1. Ba3WO5Cl2 (Imm2): r2SCAN+rVV10 calculated VBM–CBM gap 3.85 eV
2. monoclinic magnesium chlorite (P21): r2SCAN+rVV10 calculated VBM–CBM gap 2.29 eV